| compound | case | functional | remark | result |
|---|---|---|---|---|
| atomic P on the Si/Ti-terminated TiSi(210) surface | axes b < c < a, 1.0 P atoms/nm², most stable site | rev-vdW-DF2 | - | P z-coordinate relative to the top atoms of the clean slab (positive towards vacuum) 1.20 Å; shortest P–Si distance 2.30 Å; shortest P–Ti distance 2.40 Å; Bader charge on P -0.93 e |
| transition state of P penetration into the Si-terminated tetragonal MoSi2(112) surface | 1.2 P atoms/nm², between its most stable site on the surface and that up to 2.15 Å deep | rev-vdW-DF2 | the saddle leads to a state with a displaced host atom | P z-coordinate relative to the top atoms of the clean slab (positive towards vacuum) -1.79 Å; shortest P–Si distance 2.23 Å; shortest P–Mo distance 2.26 Å; Bader charge on P -1.31 e |